According to r²SCAN, tetragonal Cr$_{8}$Re(100) surface in I4/mmm has a work function of 3.95 eV.

At the phonons alone in PBEsol, with the spins held in order, at 300 K level, orthorhombic MnFe$_{2}$B$_{4}$ in Immm shows a phonon-limited mean free path of electrons at 300 K of 2.3 nm and a phonon-limited resistivity at 300 K of 77.20 μΩ cm.

At the r²SCAN level, tetragonal SrLaCd in I4/mmm shows a volume of 37.8 Å³/atom.

According to GGA-PBEsol, Sc12Co5Al in Immm has a formation energy of -0.31 eV/atom.